Computed values

In on Si's site in free-standing monolayer MoSi2N4; dielectric-dependent range-separated hybrid r2SCAN (remark: a carrier spreads over the cell; such values missed their lab check); (0/-) level relative to the valence band maximum: 0.79 eV; (0/-) level's depth below the conduction band minimum: 2.06 eV; Fermi-level position of the 0/-1 charge-state transition, with the vacuum level as zero: -5.24 eV
free-standing phosphorene monolayer with C at one P site; r2SCAN+rVV10 with spin–orbit coupling (remark: depends on the cell's size; such values missed their lab check); (+/0) level relative to the valence band maximum: -0.24 eV; (+/0) level's depth below the conduction band minimum: 1.27 eV; Fermi-level position of the +1/0 charge-state transition, with the vacuum level as zero: -5.44 eV
InGaZnO4 in P2/m, Li on Zn's site next to a vacancy of In, with its cations ordered, on the In site with 6 O neighbours at a mean 2.19 Å, net spin 2 μB at charge 0 and 1 μB at charge -1; DD-r2SCAN (remark: the same atoms are lower as another defect); (0/-) level relative to the valence band maximum: 1.71 eV; (0/-) level's depth below the conduction band minimum: 2.37 eV
α-Ga2O3 in R-3c, Gd on Ga's site; DD-RSH-CAM (remark: the carriers may be the host's own; a charge may not be stable; the host's gap may be too wide; 4f levels left out); (2+/+) level relative to the valence band maximum: 1.07 eV; (2+/+) level's depth below the conduction band minimum: 4.83 eV
monoclinic hafnia, substitutional titanium impurity at the hafnium site (Ti(Hf)), M_tot = 0 μ_B at q = 0, M_tot = 1 μ_B at q = -1; HSE; (0/-) level relative to the valence band maximum: 3.74 eV; (0/-) level's depth below the conduction band minimum: 1.98 eV
alpha-Si3N4 in P31c, Hf on Si's site, on the 6c site with 4 N neighbours at a mean 1.74 Å; r2SCAN with HSE06 band edges (remark: spin-orbit coupling matters here, and is left out; less sure for a partly filled d or f shell; an unsure finite-size correction; the carriers may be the host's own; a charge may not be stable; the host's gap may be too narrow); (2-/3-) level relative to the valence band maximum: 5.68 eV; (2-/3-) level's depth below the conduction band minimum: 0.45 eV; (3-/4-) level relative to the valence band maximum: 5.83 eV; (3-/4-) level's depth below the conduction band minimum: 0.30 eV
hafnium orthosilicate (HfSiO₄) in I4₁/amd, substitutional antimony impurity at the hafnium site (Sb(Hf)); DD-RSH-CAM (remark: this method missed its lab check); (+/-) level relative to the valence band maximum: 4.25 eV; (+/-) level's depth below the conduction band minimum: 4.61 eV
cubic gallium(III) phosphide, carbon at an interstitial site (Cᵢ); G0W0 from r2SCAN + r2SCAN relaxation energies (remark: a lower state may be missing; a charge may not be stable; not converged with the cell's size; not checked against measurements); (-/2-) level relative to the valence band maximum: 2.31 eV
sinoite (disilicon dinitride oxide), substitutional cadmium impurity at the silicon site (Cd(Si)); HSE (remark: a charge may not be stable; the host's gap may be too narrow); (2+/0) level relative to the valence band maximum: 0.89 eV; (2+/0) level's depth below the conduction band minimum: 5.70 eV
an extra Tl atom in organosilicate glass (SiCOH) with two methyl groups to three Si, mean over cells' lowest sites; r²SCAN (remark: not checked against measurements; the glass is a bond-switching model; charge or spin leaves the guest in some cells; inside a band); (2+/+) level relative to the valence band maximum: -1.14 eV
hexagonal lanthana, oxygen self-interstitial adjacent to a substitutional aluminum impurity at the lanthanum site (Oᵢ–Al(La)), global-minimum configuration found for each charge state; DD-r2SCAN (remark: the pair may not be bound; not checked against measurements); (0/2-) level relative to the valence band maximum: 2.37 eV; pressure coefficient of the (0/-2) transition level relative to the valence band maximum: 24 meV/GPa; pressure coefficient of EC − ε(0/-2): -21 meV/GPa
wurtzite aluminum nitride, aluminum vacancy (V(Al)), M_tot = 3 μ_B at q = 0, M_tot = 2 μ_B at q = -1; DD-r2SCAN; (0/-) level relative to the valence band maximum: 2.51 eV; (0/-) level's depth below the conduction band minimum: 4.14 eV
interstitial Se inside the layer in free-standing monolayer MoSSe (Janus 2H); rev-vdW-DF2 (remark: the same atoms are lower as another defect; such values missed their lab check); (2+/+) level relative to the valence band maximum: -0.29 eV; (2+/+) level's depth below the conduction band minimum: 1.91 eV; Fermi-level position of the +2/+1 charge-state transition, with the vacuum level as zero: -6.15 eV; (+/0) level relative to the valence band maximum: 0.27 eV; (+/0) level's depth below the conduction band minimum: 1.34 eV; Fermi-level position of the +1/0 charge-state transition, with the vacuum level as zero: -5.59 eV
4H-silicon carbide in P6₃mc, substitutional cobalt impurity at the carbon site (Co(C)), Wyckoff 2a site, 4-fold coordinated by Si, mean neighbour distance 1.89 Å; HSE (remark: less sure for a partly filled d or f shell; a charge may not be stable; the host's gap may be too narrow; this method missed its lab check); (+/0) level relative to the valence band maximum: 2.28 eV; (+/0) level's depth below the conduction band minimum: 0.85 eV; (0/-) level relative to the valence band maximum: 2.49 eV; (0/-) level's depth below the conduction band minimum: 0.65 eV
rutile SnO2 in P42/mnm, Zn on Sn's site; HSE (remark: the host's gap may be too narrow); (+/-) level relative to the valence band maximum: 1.07 eV; (+/-) level's depth below the conduction band minimum: 1.79 eV; (-/2-) level relative to the valence band maximum: 1.10 eV; (-/2-) level's depth below the conduction band minimum: 1.76 eV
diamond cubic silicon, substitutional platinum atom (Pt(Si)), M_tot = 1 μ_B at q = +1, M_tot = 0 μ_B at q = 0; DD-r2SCAN (remark: the spin is unsure); (+/0) level relative to the valence band maximum: 0.36 eV; (+/0) level's depth below the conduction band minimum: 0.79 eV [experiment: Si (Fd-3m): defect level above the valence band = 0.32 eV (for Pt, donor, deep), defect level below the conduction band = 0.85 eV (for Pt, donor, substitutional)]
(CH)_S defect in isolated 1L 1T-HfS₂; rev-vdW-DF2 (remark: such values missed their lab check); (+/-) level relative to the valence band maximum: 0.24 eV; (+/-) level's depth below the conduction band minimum: 0.98 eV; Fermi-level position of the +1/-1 charge-state transition, with the vacuum level as zero: -6.27 eV
ferroelectric lithium tantalate, argon at an interstitial site (Arᵢ); G0W0 from r2SCAN + r2SCAN relaxation energies (remark: the carriers may be the host's own; a lower state may be missing; the guest may have taken a host atom's site; the host's gap is unsure; the carriers probably lie mostly on the host's atoms; not converged with the cell's size; not checked against measurements); (3+/2+) level relative to the valence band maximum: 1.19 eV
Sn_Se substitutional impurity in free-standing monolayer SnSe with a puckered honeycomb lattice; rev-vdW-DF2 (remark: such values missed their lab check); (0/-) level relative to the valence band maximum: 0.75 eV; (0/-) level's depth below the conduction band minimum: 0.27 eV; Fermi-level position of the 0/-1 charge-state transition, with the vacuum level as zero: -3.79 eV; (-/2-) level relative to the valence band maximum: 0.81 eV; (-/2-) level's depth below the conduction band minimum: 0.20 eV; Fermi-level position of the -1/-2 charge-state transition, with the vacuum level as zero: -3.72 eV
a vacancy of S beside a vacancy of S across the layer in free-standing monolayer SnS (puckered); r2SCAN+rVV10 with spin–orbit coupling (remark: such values missed their lab check); (+/0) level relative to the valence band maximum: 0.55 eV; (+/0) level's depth below the conduction band minimum: 1.24 eV; Fermi-level position of the +1/0 charge-state transition, with the vacuum level as zero: -4.41 eV; (0/-) level relative to the valence band maximum: 1.42 eV; (0/-) level's depth below the conduction band minimum: 0.37 eV; Fermi-level position of the 0/-1 charge-state transition, with the vacuum level as zero: -3.54 eV
zinc-blende cadmium sulphide in F4̄3m, substitutional oxygen impurity at the sulfur site (O(S)); DD-RSH-CAM; (2+/0) level relative to the valence band maximum: 0.33 eV; (2+/0) level's depth below the conduction band minimum: 2.35 eV
Sb_Ga in free-standing monolayer GaSe; HSE (remark: such values missed their lab check); (0/-) level relative to the valence band maximum: 2.34 eV; (0/-) level's depth below the conduction band minimum: 0.51 eV; Fermi-level position of the 0/-1 charge-state transition, with the vacuum level as zero: -3.97 eV; (-/2-) level relative to the valence band maximum: 3.01 eV; (-/2-) level's depth below the conduction band minimum: -0.16 eV; Fermi-level position of the -1/-2 charge-state transition, with the vacuum level as zero: -3.30 eV
α-aluminium fluoride, substitutional nitrogen impurity at the fluorine site (N(F)); HSE (remark: the host's gap may be too narrow); (+/0) level relative to the valence band maximum: 2.63 eV; (+/0) level's depth below the conduction band minimum: 7.91 eV; (0/-) level relative to the valence band maximum: 7.04 eV; (0/-) level's depth below the conduction band minimum: 3.50 eV; (-/2-) level relative to the valence band maximum: 9.46 eV; (-/2-) level's depth below the conduction band minimum: 1.08 eV
YAl₃N₄ in Cm, substitutional sodium impurity at the aluminum site (Na(Al)), ordered alloy, Wyckoff position 2a, coordinated by 4 N at an average distance of 1.95 Å; HSE (remark: the host's gap may be too narrow); (0/2-) level relative to the valence band maximum: 1.33 eV; (0/2-) level's depth below the conduction band minimum: 2.41 eV
B-tantala in C2/c, substitutional antimony impurity at the tantalum site (Sb(Ta)); HSE (remark: a charge may not be stable; the carriers may be the host's own; the host's gap is unsure); (2+/+) level relative to the valence band maximum: 0.28 eV; (2+/+) level's depth below the conduction band minimum: 4.48 eV
2H-tungsten disulphide in P6₃/mmc, substitutional arsenic impurity at the sulfur site (As(S)); r2SCAN+rVV10 with HSE06 band edges + a hydrogenic model with r2SCAN's band mass (remark: this method missed its lab check); (0/-) level relative to the valence band maximum: 0.09 eV; (0/-) level's depth below the conduction band minimum: 1.49 eV
monoclinic ZrO2 in P21/c, Pt on Zr's site, in its lowest form at each charge; r²SCAN (remark: not checked against measurements); (0/2-) level relative to the valence band maximum: 2.23 eV; pressure coefficient of the (0/-2) transition level relative to the valence band maximum: 16 meV/GPa; pressure coefficient of EC − ε(0/-2): -16 meV/GPa
zinc-blende SiGe in F-43m, vacancy of Si next to a vacancy of Si, an ordered alloy, net spin 1 μB at charge +1 and 0 μB at charge 0; HSE (remark: the same atoms are lower as another defect; it has rearranged away from the named sites; the spin is unsure; may be a broken-symmetry spin state); (+/0) level relative to the valence band maximum: 0.07 eV; (+/0) level's depth below the conduction band minimum: 1.02 eV
nitrogen incorporated in place of oxygen in an amorphous Ga-Zn-O network (Ga-to-Zn ratio of 1 to 2), O site originally coordinated by four Zn atoms at 1.90, 1.92, 1.95 and 2.04 Å; HSE (remark: a learned potential made the glass; not checked against measurements, and a related check on crystals missed; one site in one model); (+/-) level relative to the valence band maximum: 1.55 eV
added Cu atom in a-InGaZnO₄, mean of per-cell minimum-energy sites; PBEsol on r2SCAN geometries (remark: not checked against measurements; a learned potential made the glass); (2+/+) level relative to the valence band maximum: 0.62 eV
rhombohedral Bi2Te3 in R-3m, Cl on Te's site, on the 3a site with 6 Bi neighbours at a mean 3.27 Å; DD-RSH-CAM + a hydrogenic model with r2SCAN's band mass (remark: spin-orbit coupling matters here, and is left out; this method missed its lab check); (+/0) level relative to the valence band maximum: 0.70 eV; (+/0) level's depth below the conduction band minimum: 0.00 eV
Hf_Mo in free-standing monolayer 2H-MoTe₂; rev-vdW-DF2 (remark: such values missed their lab check); (+/0) level relative to the valence band maximum: -0.20 eV; (+/0) level's depth below the conduction band minimum: 1.31 eV; Fermi-level position of the +1/0 charge-state transition, with the vacuum level as zero: -5.28 eV; (0/-) level relative to the valence band maximum: 0.40 eV; (0/-) level's depth below the conduction band minimum: 0.71 eV; Fermi-level position of the 0/-1 charge-state transition, with the vacuum level as zero: -4.68 eV